DFT results

With r2SCAN molecular dynamics, we obtain for the recoil ejection of HfF5 from the surface of (-111) facet of monoclinic HfO2, bare before replacement of O by 2 F at 10.7 nm⁻² (kick along the outward normal to the group HfF5 as a whole with ligands that it shared with its neighbours, which has 2 Hf-F and 3 F-Hf bonds to the surface and whose Hf lies 1.89 Å below the highest atom, 1.31 nm² cell at 0 K, one trajectory after a recoil of 8.789 eV, the departing fragment being the kicked atoms with any ligands that hung on them, less any that have broken away) (remark: may be off, as the trajectory didn't conserve energy well) a surface-ward force on the departing fragment at 318 fs of -0.22 eV/Å, a surface-ward force on the departing fragment at 383.99 fs of -0.73 eV/Å and a surface-ward force on the departing fragment at 416.76 fs of -0.33 eV/Å.